Computed values

| Formula | Space group | Functional | Incompressibility [GPa] | experimental value |
|---|---|---|---|---|
| Nb3WO5 | Amm2 | r²SCAN | 239 | - |
| Sc3Os2IrGe2B | Amm2 | r²SCAN | 183 | - |
| chalcopyrite AgInTe2 | - | r2SCAN+rVV10 | 45 | bulk modulus = 29.6 GPa (chalcopyrite) |
| LiCuRu4O8 | F-43m | r²SCAN | 158 | - |
| LiZnTiVN4 | Pc | r²SCAN | 127 | - |
| TiV2Pt6 | Immm | r²SCAN | 237 | - |
| Hf4NiPt3 | Pmm2 | r²SCAN | 183 | - |
| YCuZnAs2 | P3m1 | r²SCAN | 87 | - |
| Ga9As8N | P1 | r2SCAN+rVV10 | 81 | - |
| CsRbHfO3 | P2_1/m | r²SCAN | 47 | - |
| Zr3TiNbBeB9 | P3m1 | r²SCAN | 243 | - |
| YMgGe | I4/mmm | r²SCAN | 71 | - |
| TlAu3Ga2O6 | P6_3/mcm | r²SCAN | 150 | - |
| IBr | Pnma | r2SCAN+D4 | 12 | - |
| layered perovskite Sr2MoO4 | I4/mmm | r²SCAN | 145 | - |
| UWO6 | P4 | r2SCAN+U | 63 | - |